Computed values

## V_O near the interface of orthorhombic Hf0.5Zr0.5O2 with its (100) face on amorphous Al2O3, 5.9 Å into the orthorhombic Hf0.5Zr0.5O2 from interface 1, total charge 0, reaction: among the atoms of the O vacancy + H2, a step that breaks Zr-H and Hf-H and forms Hf-H
r2SCAN+rVV10 results
remark: one path at one site in one model; a more direct path may be much lower; a doubtful saddle; no saddle lies above both ends; not checked against measurements
backward barrier: 0.84 eV